Relaxed structures from a DFT study of N on As's site at the Ga core of the 30° Shockley partial in GaAs (F-43m)

They can include metastable forms and reference structures, such as a clean host or a free molecule. Learned potentials proposed many of the starting structures, and made any amorphous part.

The defect in the dipole's cell (As287Ga288N, charge +1, net moment 1 μB), relaxed in r2SCAN:
576
Lattice="21.4436 -19.6645 0.9696 20.3312 19.6645 -0.8532 0 0 16.0337" pbc="T T T"
As 12.494 9.412 -0.358
As 17.203 6.138 -0.182
Ga 26.531 6.941 -0.162
As 19.494 9.399 -0.164
As 26.439 9.384 -0.196
Ga 14.828 10.226 -0.236
Ga 21.811 10.209 -0.156
Ga 28.752 10.157 -0.25
As 14.85 12.692 -0.21
Ga 24.119 13.475 -0.151
As 21.92 2.858 -0.065
Ga 17.264 3.686 -0.115
Ga 24.224 3.677 -0.086
As 24.206 6.128 -0.126
Ga 19.525 6.945 -0.149
As 21.808 12.663 -0.125
Ga 17.185 13.496 -0.138
As 24.139 15.929 -0.078
As 17.244 15.954 -0.055
Ga 19.578 16.783 -0.027
As 12.971 -0.457 0.144
Ga 15.216 0.416 0.057
Ga 22.03 0.406 0.054
Ga 26.854 -2.856 0.248
Ga 12.988 -2.919 0.29
As 29.289 -6.933 0.407
As 31.633 -3.579 0.409
Ga 10.732 -6.31 0.471
Ga 31.616 -6.067 0.502
As 10.758 -3.901 0.478
As 8.41 -7.057 0.615
Ga 6.103 -2.908 0.718
Ga 33.979 -2.771 0.858
As 6.139 -0.432 0.857
Ga 3.901 0.441 0.962
As 41.2 -0.417 1.087
Ga 38.907 0.424 1.146
As 4.218 2.884 1.201
As 34.115 -0.312 1.267
Ga 6.58 3.687 1.266
As 6.633 6.146 1.369
Ga 34.473 3.786 1.497
As 34.424 6.213 1.6
Ga 8.979 6.932 1.558
Ga 11.326 10.259 1.62
As 11.428 2.812 1.684
As 32.156 3.117 1.725
As 13.691 6.135 1.723
As 9.582 -0.622 1.764
Ga 13.744 3.678 1.8
Ga 16.021 6.952 1.805
As 29.929 9.348 1.751
As 16.001 9.411 1.782
As 22.967 9.391 1.844
Ga 18.328 10.219 1.836
Ga 25.277 10.201 1.814
As 25.267 12.651 1.835
As 18.436 2.861 1.914
As 25.386 2.861 1.921
Ga 20.748 3.675 1.926
Ga 27.675 3.692 1.876
As 20.691 6.127 1.864
As 27.719 6.138 1.855
Ga 23.006 6.939 1.857
As 18.339 12.677 1.869
Ga 20.66 13.491 1.889
As 30.047 -0.378 1.975
Ga 25.52 0.412 2.028
Ga 30.086 6.882 1.995
As 20.707 15.948 1.97
Ga 23.025 16.776 1.953
As 16.281 -0.414 2.118
As 23.223 -0.416 2.059
Ga 11.766 0.397 2.076
Ga 18.58 0.412 2.076
As 18.718 -16.78 2.202
Ga 21.035 -15.953 2.17
As 21.042 -3.683 2.195
Ga 16.409 -2.867 2.22
Ga 23.354 -2.866 2.199
As 21.091 -13.498 2.25
Ga 16.427 -12.659 2.345
Ga 23.416 -12.681 2.26
As 16.485 -10.217 2.335
As 23.444 -10.224 2.29
Ga 18.799 -9.404 2.293
Ga 25.77 -9.41 2.335
As 18.782 -6.953 2.276
As 25.766 -6.95 2.31
Ga 21.096 -6.136 2.261
As 14.117 -3.706 2.309
As 28.052 -3.665 2.292
Ga 30.368 -2.8 2.334
Ga 14.155 -6.16 2.354
Ga 28.09 -6.126 2.383
Ga 9.557 -3.011 2.407
Ga 32.137 0.754 2.384
As 30.447 -10.254 2.486
Ga 11.871 -9.435 2.476
As 11.862 -6.997 2.497
As 32.79 -6.926 2.539
Ga 7.24 -6.211 2.613
As 7.254 -3.765 2.667
Ga 7.492 0.412 2.745
Ga 35.128 -6.129 2.751
As 35.178 -3.663 2.834
Ga 37.539 -2.878 2.928
As 2.823 -0.423 2.969
Ga 0.538 0.425 3.024
As 37.768 -0.423 3.136
Ga 35.491 0.4 3.225
As 7.794 2.827 3.259
As 35.601 2.882 3.449
Ga 10.169 3.588 3.609
As 10.163 6.075 3.595
Ga 33.009 6.885 3.586
Ga 31.086 4.21 3.691
N 31.058 6.244 3.671
Ga 12.493 6.935 3.701
As 12.493 9.412 3.65
Ga 28.752 10.223 3.717
As 14.929 2.858 3.848
As 28.909 2.962 3.847
As 17.195 6.132 3.826
Ga 26.474 6.938 3.81
As 19.492 9.399 3.843
As 26.445 9.393 3.799
Ga 14.825 10.229 3.773
As 14.843 12.696 3.796
As 21.919 2.854 3.94
Ga 17.255 3.677 3.897
Ga 24.22 3.674 3.917
As 24.168 6.126 3.86
Ga 19.52 6.944 3.86
Ga 21.81 10.213 3.85
As 21.817 12.67 3.881
Ga 17.178 13.495 3.876
Ga 24.132 13.488 3.855
As 24.18 15.947 3.927
Ga 28.95 0.456 4
As 17.23 15.952 3.963
Ga 19.56 16.779 3.988
As 19.769 -0.42 4.072
As 26.663 -0.379 4.07
Ga 15.059 0.413 4.089
Ga 22.065 0.404 4.055
As 22.177 -16.779 4.167
Ga 17.566 -15.953 4.223
Ga 24.509 -15.951 4.18
As 17.569 -3.703 4.22
As 24.543 -3.672 4.225
Ga 19.872 -2.875 4.189
As 12.734 -0.433 4.199
As 17.618 -13.497 4.295
As 24.575 -13.495 4.267
Ga 19.934 -12.675 4.261
Ga 26.911 -12.683 4.332
As 19.96 -10.22 4.291
Ga 22.279 -9.403 4.29
As 15.301 -7.003 4.341
As 22.268 -6.946 4.273
Ga 17.609 -6.162 4.281
Ga 24.59 -6.131 4.298
Ga 12.941 -2.882 4.3
Ga 26.861 -2.834 4.26
As 12.981 -10.321 4.439
As 26.947 -10.22 4.352
Ga 15.302 -9.467 4.351
As 29.296 -6.927 4.411
As 31.654 -3.57 4.404
Ga 29.282 -9.404 4.462
Ga 10.672 -6.139 4.487
Ga 31.624 -6.059 4.504
As 10.638 -3.66 4.5
As 8.389 -6.997 4.604
Ga 6.171 -2.909 4.72
Ga 34.024 -2.811 4.845
As 6.411 -0.442 4.816
Ga 4.084 0.416 4.934
Ga 32.228 0.749 4.857
As 41.147 -0.42 5.12
Ga 38.863 0.426 5.186
As 4.245 2.874 5.198
As 34.339 -0.381 5.251
Ga 6.594 3.677 5.26
As 6.642 6.14 5.366
Ga 30.095 6.88 5.384
Ga 34.507 3.779 5.483
As 34.433 6.209 5.492
As 32.195 3.098 5.588
Ga 8.984 6.932 5.559
As 29.931 9.343 5.649
Ga 11.326 10.26 5.626
As 11.385 2.788 5.715
As 13.679 6.118 5.736
As 27.726 6.145 5.746
Ga 13.724 3.654 5.817
Ga 27.672 3.701 5.817
Ga 16.012 6.942 5.814
As 15.997 9.403 5.787
As 22.965 9.39 5.849
Ga 18.326 10.213 5.844
Ga 25.275 10.197 5.805
As 25.26 12.646 5.846
As 18.44 2.862 5.919
As 25.385 2.864 5.926
Ga 20.751 3.676 5.931
As 20.69 6.128 5.871
Ga 23.003 6.938 5.861
As 18.341 12.67 5.874
Ga 20.663 13.49 5.893
Ga 23.032 16.782 5.949
As 30.263 -0.314 5.973
Ga 18.595 0.412 6.045
As 20.715 15.946 5.969
As 16.304 -0.419 6.062
As 23.211 -0.415 6.087
Ga 25.504 0.415 6.063
As 18.709 -16.778 6.21
Ga 21.027 -15.949 6.18
As 21.042 -3.682 6.208
Ga 16.41 -2.872 6.211
Ga 23.354 -2.866 6.209
As 21.087 -13.494 6.256
Ga 16.432 -12.653 6.278
Ga 23.412 -12.672 6.27
As 16.487 -10.212 6.346
As 23.446 -10.215 6.297
Ga 18.801 -9.401 6.298
Ga 25.774 -9.401 6.344
As 18.782 -6.95 6.288
As 25.777 -6.939 6.317
Ga 14.16 -6.164 6.343
Ga 21.096 -6.135 6.27
As 14.12 -3.711 6.284
As 28.082 -3.643 6.293
Ga 30.403 -2.76 6.32
Ga 11.626 0.386 6.272
Ga 11.872 -9.437 6.428
As 11.865 -7.001 6.434
Ga 28.105 -6.111 6.386
As 30.449 -10.255 6.491
As 32.788 -6.925 6.547
Ga 7.233 -6.222 6.633
Ga 9.524 -3.009 6.625
As 7.228 -3.781 6.715
Ga 35.127 -6.137 6.766
As 35.173 -3.672 6.858
Ga 37.528 -2.871 6.949
As 2.865 -0.415 6.912
Ga 7.347 0.432 6.947
Ga 0.576 0.426 6.986
As 37.708 -0.411 7.187
As 9.515 -0.615 7.255
Ga 35.425 0.467 7.283
As 7.755 2.853 7.287
As 35.597 2.916 7.468
Ga 10.146 3.605 7.632
As 10.153 6.085 7.607
As 31.071 6.194 7.578
Ga 33.369 6.996 7.562
Ga 31.088 3.755 7.664
Ga 12.489 6.936 7.71
As 12.493 9.411 7.657
Ga 28.753 10.154 7.687
As 28.82 2.904 7.842
As 17.2 6.139 7.835
As 24.2 6.129 7.848
Ga 26.525 6.939 7.773
As 26.44 9.382 7.794
Ga 14.829 10.221 7.781
As 14.853 12.685 7.803
Ga 29.023 0.47 7.938
As 14.949 2.856 7.854
As 21.919 2.859 7.948
Ga 17.262 3.688 7.901
Ga 24.223 3.68 7.919
Ga 19.523 6.946 7.868
As 19.492 9.4 7.852
Ga 21.81 10.21 7.857
As 21.807 12.664 7.892
Ga 17.187 13.491 7.881
Ga 24.118 13.476 7.864
As 24.137 15.93 7.939
As 17.249 15.949 7.963
Ga 19.582 16.781 7.994
As 19.73 -0.409 8.085
As 26.726 -0.403 8.06
Ga 15.214 0.416 8.071
Ga 22.032 0.407 8.067
As 22.187 -16.779 8.165
Ga 24.518 -15.954 8.178
Ga 17.576 -15.943 8.234
As 17.563 -3.68 8.229
As 24.545 -3.678 8.231
Ga 19.868 -2.861 8.197
As 12.969 -0.457 8.159
As 17.588 -13.488 8.279
As 24.579 -13.498 8.266
Ga 19.915 -12.676 8.259
Ga 26.916 -12.694 8.334
As 19.958 -10.221 8.297
Ga 22.278 -9.405 8.298
As 22.269 -6.95 8.279
Ga 17.618 -6.134 8.29
Ga 24.591 -6.135 8.304
Ga 12.988 -2.92 8.303
Ga 26.866 -2.854 8.26
As 13.024 -10.217 8.438
As 26.947 -10.228 8.358
Ga 15.328 -9.404 8.361
As 15.312 -6.953 8.351
As 29.292 -6.932 8.419
As 31.638 -3.579 8.414
Ga 29.28 -9.41 8.468
Ga 10.731 -6.31 8.483
Ga 31.619 -6.069 8.514
As 10.758 -3.9 8.491
As 8.41 -7.06 8.587
Ga 6.102 -2.907 8.736
Ga 33.996 -2.833 8.864
As 6.138 -0.432 8.877
Ga 3.899 0.441 8.982
As 41.217 -0.418 9.111
Ga 38.93 0.424 9.166
As 4.215 2.885 9.218
As 34.209 -0.38 9.262
Ga 6.578 3.686 9.284
As 6.629 6.145 9.387
Ga 34.513 3.776 9.512
As 34.522 6.209 9.552
Ga 8.977 6.93 9.575
Ga 29.913 6.999 9.641
Ga 11.325 10.252 9.635
As 11.427 2.811 9.701
As 32.205 3.035 9.705
As 13.693 6.135 9.741
As 29.903 9.431 9.703
As 9.582 -0.624 9.781
Ga 13.744 3.678 9.817
As 27.633 6.14 9.802
Ga 16.024 6.952 9.826
As 16.002 9.41 9.801
Ga 25.284 10.196 9.814
As 25.271 12.646 9.845
As 18.438 2.864 9.929
As 25.381 2.86 9.93
Ga 20.75 3.678 9.939
Ga 27.671 3.689 9.86
As 20.703 6.13 9.874
Ga 23.024 6.939 9.858
As 22.973 9.39 9.854
Ga 18.33 10.217 9.855
As 18.341 12.674 9.889
Ga 20.663 13.488 9.909
As 30.067 -0.407 10.043
Ga 25.519 0.411 10.036
As 20.709 15.945 9.991
Ga 23.027 16.773 9.973
As 16.281 -0.41 10.132
As 23.222 -0.416 10.071
Ga 11.765 0.396 10.092
Ga 18.579 0.415 10.088
As 18.725 -16.777 10.213
Ga 21.039 -15.95 10.185
As 21.045 -3.68 10.21
Ga 16.411 -2.862 10.234
Ga 23.356 -2.867 10.213
Ga 32.212 0.671 10.201
As 21.082 -13.495 10.255
Ga 16.495 -12.656 10.322
Ga 23.41 -12.681 10.272
As 16.499 -10.209 10.349
As 23.442 -10.224 10.305
Ga 18.808 -9.397 10.306
Ga 25.769 -9.413 10.35
As 25.765 -6.953 10.325
As 18.789 -6.946 10.291
Ga 21.101 -6.133 10.275
As 14.118 -3.699 10.324
As 28.056 -3.674 10.309
Ga 14.158 -6.152 10.368
Ga 28.092 -6.135 10.398
Ga 9.558 -3.014 10.422
Ga 30.385 -2.844 10.36
As 30.445 -10.257 10.502
Ga 11.884 -9.436 10.477
As 11.865 -6.995 10.51
As 32.789 -6.934 10.554
Ga 7.25 -6.232 10.613
As 7.259 -3.78 10.677
Ga 35.133 -6.155 10.769
Ga 7.492 0.409 10.765
As 35.188 -3.693 10.851
Ga 37.545 -2.888 10.947
As 2.827 -0.425 10.991
Ga 0.543 0.425 11.049
As 37.783 -0.431 11.155
Ga 35.519 0.409 11.228
As 7.793 2.825 11.277
As 35.625 2.88 11.468
Ga 10.168 3.586 11.627
As 10.162 6.073 11.612
Ga 33.372 6.999 11.578
Ga 31.051 3.863 11.708
As 31.044 6.271 11.694
Ga 12.492 6.933 11.718
As 12.493 9.41 11.668
Ga 28.743 10.216 11.733
As 17.207 6.134 11.845
Ga 26.476 6.953 11.819
As 26.44 9.399 11.814
Ga 14.826 10.225 11.794
As 14.843 12.691 11.822
As 14.931 2.86 11.865
As 28.821 2.88 11.866
Ga 17.258 3.679 11.914
Ga 24.22 3.676 11.93
As 24.174 6.128 11.874
Ga 19.537 6.943 11.878
As 19.499 9.398 11.861
Ga 21.82 10.208 11.867
As 21.824 12.665 11.899
Ga 17.178 13.492 11.895
Ga 24.141 13.48 11.872
As 24.185 15.94 11.944
Ga 28.891 0.417 12.029
As 21.92 2.859 11.954
As 17.23 15.95 11.986
Ga 19.561 16.778 12.008
As 19.768 -0.412 12.084
As 26.625 -0.422 12.085
Ga 15.06 0.415 12.106
Ga 22.061 0.409 12.065
As 22.176 -16.777 12.185
Ga 24.508 -15.952 12.199
Ga 17.593 -15.947 12.241
As 17.579 -3.684 12.236
As 24.53 -3.689 12.241
Ga 19.88 -2.864 12.204
As 12.735 -0.432 12.216
As 17.631 -13.492 12.312
As 24.566 -13.496 12.284
Ga 19.944 -12.676 12.279
Ga 26.903 -12.686 12.349
As 19.96 -10.22 12.308
Ga 22.278 -9.407 12.307
As 22.263 -6.952 12.289
Ga 17.631 -6.136 12.297
Ga 24.584 -6.143 12.315
Ga 12.942 -2.881 12.317
Ga 26.847 -2.868 12.277
As 26.942 -10.224 12.369
Ga 15.349 -9.405 12.367
As 15.328 -6.958 12.357
As 29.29 -6.937 12.43
As 31.648 -3.601 12.433
As 13.049 -10.234 12.453
Ga 29.277 -9.412 12.479
Ga 10.676 -6.142 12.503
Ga 31.623 -6.087 12.525
As 10.639 -3.663 12.516
As 8.393 -7.003 12.618
Ga 6.179 -2.926 12.737
As 6.416 -0.454 12.834
Ga 34.019 -2.865 12.852
Ga 4.09 0.411 12.953
As 41.142 -0.42 13.141
Ga 32.198 0.669 13.068
As 34.338 -0.423 13.221
Ga 38.857 0.427 13.212
As 4.246 2.87 13.216
Ga 6.594 3.676 13.277
As 6.64 6.139 13.382
Ga 34.52 3.771 13.491
As 34.522 6.205 13.562
Ga 8.982 6.93 13.576
Ga 11.325 10.255 13.646
As 11.386 2.788 13.732
As 32.217 3.017 13.659
As 29.9 9.439 13.734
Ga 13.725 3.654 13.834
As 13.682 6.118 13.752
As 27.628 6.144 13.825
Ga 16.016 6.942 13.831
Ga 29.908 7.01 13.774
As 16 9.402 13.807
Ga 25.282 10.192 13.836
As 18.444 2.864 13.937
As 25.371 2.859 13.943
Ga 20.756 3.677 13.95
Ga 27.658 3.694 13.864
As 20.709 6.129 13.895
Ga 23.029 6.936 13.894
As 22.973 9.387 13.872
Ga 18.329 10.212 13.861
As 25.266 12.64 13.869
As 18.344 12.669 13.892
Ga 20.666 13.487 13.909
As 30.187 -0.37 13.999
As 20.716 15.944 13.986
Ga 23.035 16.779 13.965
As 16.306 -0.415 14.08
As 23.191 -0.42 14.098
Ga 18.598 0.415 14.063
Ga 25.477 0.408 14.075
As 18.711 -16.776 14.237
Ga 21.03 -15.948 14.203
As 21.039 -3.683 14.225
Ga 16.413 -2.867 14.229
Ga 23.349 -2.87 14.226
As 21.079 -13.494 14.285
Ga 16.495 -12.657 14.336
Ga 23.406 -12.675 14.292
As 23.442 -10.219 14.316
Ga 18.807 -9.399 14.319
As 18.785 -6.948 14.305
As 25.769 -6.948 14.335
Ga 21.097 -6.136 14.288
As 14.121 -3.705 14.302
As 28.065 -3.662 14.316
Ga 11.627 0.385 14.29
As 16.498 -10.21 14.365
Ga 25.77 -9.408 14.363
Ga 14.163 -6.156 14.362
Ga 28.097 -6.127 14.407
Ga 30.392 -2.813 14.356
As 30.447 -10.257 14.51
Ga 11.884 -9.44 14.462
As 11.868 -7.001 14.454
As 32.786 -6.931 14.571
Ga 9.526 -3.013 14.642
Ga 7.245 -6.245 14.664
As 7.234 -3.797 14.738
Ga 35.122 -6.133 14.79
As 35.159 -3.664 14.892
As 2.864 -0.418 14.928
Ga 37.516 -2.871 14.965
Ga 0.574 0.425 15.004
Ga 7.35 0.43 14.962
As 37.665 -0.406 15.196
As 9.517 -0.618 15.272
Ga 35.369 0.475 15.335
As 7.757 2.852 15.303
As 35.585 2.922 15.495
Ga 10.147 3.606 15.648
As 10.153 6.086 15.623
Ga 33.363 6.991 15.594
Ga 31.066 3.766 15.713
Ga 12.49 6.937 15.726
As 31.064 6.203 15.793
As 14.951 2.856 15.872
As 28.805 2.9 15.871
Ga 28.97 0.463 15.975
As 19.729 -0.41 16.104
As 26.686 -0.408 16.064
As 22.188 -16.78 16.186
Ga 24.52 -15.955 16.196
As 17.562 -3.681 16.247
As 24.537 -3.683 16.249
Ga 19.867 -2.862 16.215
Ga 17.57 -15.943 16.26
As 17.59 -13.49 16.349
As 24.579 -13.499 16.285
Ga 19.916 -12.677 16.302
As 19.956 -10.223 16.32
Ga 22.276 -9.408 16.319
As 22.266 -6.952 16.299
Ga 17.617 -6.135 16.307
Ga 24.586 -6.138 16.323
Ga 26.916 -12.694 16.352
As 26.946 -10.229 16.377
Ga 15.327 -9.406 16.375
As 15.311 -6.955 16.369
As 13.022 -10.221 16.469
Ga 29.279 -9.41 16.487
